Computed values

ordered Hf₀.₅Zr₀.₅Os in Fm3̄m / r2SCAN / shear modulus: 119 GPa / Young's modulus: 305 GPa
N3 W1 Y1 in C2/c / r2SCAN / shear modulus: 47 GPa / Young's modulus: 117 GPa
Ag2SiTe3 in Cc / r2SCAN+rVV10 / shear modulus: 16 GPa / Young's modulus: 41 GPa
Ni2 Pt3 in C2/m / r2SCAN / shear modulus: 82 GPa / Young's modulus: 219 GPa
Ga1 In2 N3 in Cmc2₁ / r2SCAN+rVV10 / shear modulus: 71 GPa / Young's modulus: 185 GPa
Al3 Cu1 Ni1 in P3m1 / r2SCAN / shear modulus: 95 GPa / Young's modulus: 229 GPa
Ba2 Bi2 Ca1 in Pnma / r2SCAN+rVV10 / shear modulus: 12 GPa / Young's modulus: 30 GPa
Co1 Ir2 Mg1 Sb3 Ta1 V1 in Cc / r2SCAN / shear modulus: 74 GPa / Young's modulus: 191 GPa
Al2 Ge2 S7 in Pmn2₁ / r2SCAN / shear modulus: 17 GPa / Young's modulus: 40 GPa
S1 Se8 in C2 / r2SCAN+rVV10 / shear modulus: 11 GPa / Young's modulus: 27 GPa
Cu1 S3 Tm1 Zn1 in R3m / r2SCAN+rVV10 / shear modulus: 39 GPa / Young's modulus: 101 GPa
La2Ti5O13 in C2 / r2SCAN / shear modulus: 41 GPa / Young's modulus: 113 GPa
Gd1 Ir3 O6 in C2/m / r2SCAN / shear modulus: 77 GPa / Young's modulus: 197 GPa
RbTaO3 in Fd-3m / r2SCAN / shear modulus: 95 GPa / Young's modulus: 233 GPa
Ge4 Hf1 S6 in P1̄ / r2SCAN+rVV10 / shear modulus: 15 GPa / Young's modulus: 36 GPa
As3 Mg2 P1 Si2 in C2 / r2SCAN / shear modulus: 34 GPa / Young's modulus: 87 GPa
Nb3 Ni4 O24 Sb4 Ta1 in P2 / r2SCAN+U / shear modulus: 96 GPa / Young's modulus: 249 GPa
normal spinel Mg₂SnO₄ in Fd3̄m / r2SCAN / shear modulus: 73 GPa / Young's modulus: 190 GPa
Ge1 Hf1 O6 Ti1 in P2₁/c / r2SCAN / shear modulus: 98 GPa / Young's modulus: 257 GPa
ordered Ba₀.₅Ca₀.₅Sn₃ in P4/mmm / r2SCAN / shear modulus: 26 GPa / Young's modulus: 65 GPa
TiAgAu3 in Cm / LDA / shear modulus: 54 GPa / Young's modulus: 148 GPa
F1 I1 O1 Sn2 in P2₁/c / r2SCAN / shear modulus: 8 GPa / Young's modulus: 18 GPa
Fe6 Ge16 Si3 in R3̄m / r2SCAN / shear modulus: 53 GPa / Young's modulus: 131 GPa
Cs1 F6 Ta1 in R3̄ / r2SCAN / shear modulus: 7 GPa / Young's modulus: 18 GPa
Al2 As1 Bi3 Ga1 In1 in Pmm2 / r2SCAN / shear modulus: 25 GPa / Young's modulus: 64 GPa
Cu7 Ge7 Li22 Te4 in R3m / r2SCAN+rVV10 / shear modulus: 31 GPa / Young's modulus: 76 GPa
Sn3S4 in Pm-3m / r2SCAN+rVV10 / shear modulus: 26 GPa / Young's modulus: 70 GPa
Ga1 Ge2 Re2 Si1 in P4mm / r2SCAN / shear modulus: 133 GPa / Young's modulus: 328 GPa
Sc5O4N in R-3m / r2SCAN / shear modulus: 126 GPa / Young's modulus: 310 GPa
Sn4Sb in P-3m1 / r2SCAN / shear modulus: 23 GPa / Young's modulus: 56 GPa
Ag1 S3 U1 in Pnma / r2SCAN / shear modulus: 21 GPa / Young's modulus: 56 GPa
Br1 I1 Mg2 N2 Zn2 in Pbca / r2SCAN+rVV10 / shear modulus: 21 GPa / Young's modulus: 56 GPa